Task: estimate the r2SCAN meta-GGA result for Y2AuSi3 [Fddd, no. 70].
Answer: density 6.41 g/cm3, energy above the convex hull of competing phases -26 meV/atom, cohesive energy Ec 5.12 eV/atom and density of states at the Fermi level 0.33 per eV per atom

Task: estimate the r²SCAN, with independent particles result for La3Bi7 [Cmmm, no. 65].
Answer: Im(ñ) of the film at 193 nm 2.16, 193 nm refractive index (RI) of the film 0.90 and thickness for OD 3 at 193 nm 53 nm

Task: estimate the r2SCAN meta-GGA result for Zr2TiC3 [Immm, no. 71].
Answer: total magnetic moment per atom 0.0 Bohr magnetons per atom

Q: What does r²SCAN, from the Fermi surface give for CaGa2Al2 [I4/mmm]?
A: The average plasma frequency ωp is 4.58 eV.

Q: What does r2SCAN meta-GGA give for chalcopyrite CuBSe2 [I-42d]?
A: The static dielectric constant is 10.

Q: What does r²SCANh give for Ni2Mn3O8 [C2/m, no. 12]?
A: The theoretical energy band gap is 2.7 eV.

Task: estimate the r²SCAN+U result for Cu6CrO8Cl [Fm-3m, no. 225].
Answer: mean atomic volume 11 Å3/atom

Q: What does r2SCAN meta-GGA give for Mg2MnGa3 [R-3m, no. 166]?
A: The theoretical energy band gap is 0.0 eV.

Task: estimate the r2SCAN meta-GGA result for CuInGeSe4 [I-4, no. 82].
Answer: high-frequency dielectric constant 8.48

Task: estimate the r2SCAN meta-GGA result for PbIn2O5 [Cmcm, no. 63].
Answer: formation enthalpy -1.5 eV/atom

Task: estimate the r2SCAN meta-GGA result for LuIrSn [P-62m, no. 189].
Answer: mean atomic volume 20 Å3/atom

Q: What does r²SCAN+rVV10 give for Mg7Au2In [P4/mmm, no. 123]?
A: The bulk modulus B is 51 GPa.

Task: estimate the r2SCAN meta-GGA result for Ba2Zn7F18 [P-1].
Answer: lattice thermal conductivity κa at 300 K from r2SCAN BTE calculations 1.79 W/m-K, κph(300 K) parallel to b from the Peierls–Boltzmann equation at the r²SCAN level 1.89 W/m-K, κph ∥ c (300 K, BTE, r2SCAN) 1.83 W/m-K, mean free path above which phonons carry half of the heat at 300 K (Boltzmann transport, r²SCAN) 17.5 nm, average lattice thermal conductivity κL at 300 K without isotope scattering (Boltzmann transport equation, r2SCAN) 1.84 W/m-K and 4ph scattering rate Γ_4ph normalised by the total rate for heat-carrying modes at 300 K (BTE with r2SCAN force constants) 7.0 %

Q: What does an optimally tuned hybrid (PBE-based, with a spin-orbit correction) give for HgZnS2 [R3m, no. 160]?
A: The theoretical difference between the minimum direct gap and the fundamental gap with the optimally tuned hybrid functional is 0.00 eV.

Task: estimate the r2SCAN meta-GGA result for Be2PN3 [Cmc2_1, no. 36].
Answer: density 3.23 g/cm3, energy above the convex hull of competing phases -164 meV/atom and cohesive energy Ec 5.39 eV/atom

Q: What does r2SCAN meta-GGA give for SiSe2 (silicon diselenide) [I-42d, no. 122]?
A: The density is 3.89 g/cm3, the energy above the convex hull of competing phases is 17 meV/atom and the cohesive energy Ec is 3.75 eV/atom.
Experimentally, SiSe2 (Ibam) has a density of 3.65 g/cm³. Experimentally, SiSe2 (phase not stated) has a cohesive energy of 3.61 eV per atom (heats of formation).